At the DFT (PBE) level, the point defect Vac_Sr⁰ in scheelite-type strontium molybdate(VI) in I4₁/a (supercell size: 24 atoms) shows a mean outward shift of the defect site's first shell of neighbours of 0.116 Å and a largest shift of a host atom of 0.328 Å.

At the DFT (r2SCAN) level, HfZr₇C₂N₆ in Pm shows a formation energy of -1.79 eV per atom.